Computed values

Within rev-vdW-DF2//r²SCAN+rVV10, the reaction Hf(OtBu)4 → Hf(OtBu)3* + OtBu* (Hf(OtBu)4 = tetrakis(tert-butoxo)hafnium) at a full inhibitor layer of bis(dimethylamino)dimethylsilane (bound by SiMe2(NMe2)2 → SiC6H17N2* + ½ H2; 1.9 per nm²), less one molecule per cell, on clean Ru(0001) (1.57 nm² cell) (remark: not checked against measurements; a product has no bond to the surface, and might desorb) is found to have a reaction energy (from the separated reactants to the adsorbed products) of 0.89 eV.
The reaction Hacac → acac* + H* (by O-H scission; Hacac = acetylacetone (enol)) on clean Mo(110) (1.12 nm² cell) was studied in rev-vdW-DF2//r²SCAN+rVV10 (remark: not checked against measurements), where its reaction energy (from the separated reactants to the adsorbed products) equals -3.35 eV.
the elementary step AlCl* → Al* + Cl* on Al/Sc-terminated Al3Sc(111) was studied in optB88-vdW//rev-vdW-DF2 (remark: this method puts whole depositions too far uphill), where its reaction energy (each species adsorbed separately) equals -0.09 eV.
Within rev-vdW-DF2//r²SCAN+rVV10, the reaction Hf(MeCp)2Me(OMe) → C14H19HfO* + H* (by C-H scission; Hf(MeCp)2Me(OMe) = methoxo(methyl)bis(methylcyclopentadienyl)hafnium) at a full inhibitor layer of butanal (bound by butanal → C4H7O* + ½ H2; 4.0 per nm²) on bare W(110) (1.48 nm² cell) (remark: not checked against measurements; a product has no bond to the surface, and might desorb) is found to have a reaction energy (from the separated reactants to the adsorbed products) of 0.51 eV.
Within optB88-vdW//r²SCAN+rVV10, the reaction OH* + MeSH → SMe* + H2O (MeSH = methanethiol) on a-SiO2 with a surface OH coverage of 4.1 per nm² (1.45 nm² cell) (remark: not checked against measurements; one patch of a glass that a learned potential made; the reference surface relaxed to a lower form; the slab has a lower form) is found to have a reaction energy (from the separated reactants to the adsorbed products) of 0.20 eV, a reaction energy (from the separated reactants to the separated products) of 0.66 eV and a desorption energy of the gaseous product of 0.46 eV.
The etch step *RhF + *F → RhF2(g) (the Rh is an adatom, and takes F from the terrace) on Rh(111) with a terrace F coverage of 1.0 nm⁻² (0.99 nm² cell) was studied in rev-vdW-DF2//r²SCAN+rVV10 (remark: not checked against measurements; its electronic state is in doubt; r2SCAN+rVV10's magnetism here may be an artefact; the open-shell product is less sure), where its reaction energy (to the separated products) equals 3.08 eV and its desorption energy of the gaseous product equals 3.32 eV.
Within RPBE//rev-vdW-DF2, the IrCl(CO)3* + H* → Ir(CO)3* + HCl* step on the (111) surface of Ir (remark: this method puts whole depositions too far uphill) is found to have a reaction energy (each species adsorbed separately) of 0.60 eV.
The reaction HfCp(NMe2)3 → Hf(C5H5)(NMe2)2* + NMe2* (HfCp(NMe2)3 = (cyclopentadienyl)tris(dimethylamido)hafnium) on amorphous HfO2 with 6.7 OH per nm² (1.19 nm² cell) was studied in HSE06-D3(BJ)//r²SCAN+rVV10 (remark: not checked against measurements; one patch of a glass that a learned potential made; the path is probably at a poor site), where its reaction energy (from the separated reactants to the adsorbed products, with the surface annealed) equals -1.67 eV.